Compound  Symmetry  Method  Undoped Seebeck coefficient at 600 K [μV K⁻¹]  Undoped Seebeck coefficient at 900 K [μV K⁻¹]
SrCuScTe<sub>2</sub>S  Cmcm  HSE06 + spin-orbit coupling  4  -3